Computed values

| Crystal | Space group | Method | m<sub>e</sub>* [m_e] |
|---|---|---|---|
| Rb<sub>3</sub>K<sub>2</sub>LiAs<sub>2</sub> | No. 166 | mBJ | 0.26 |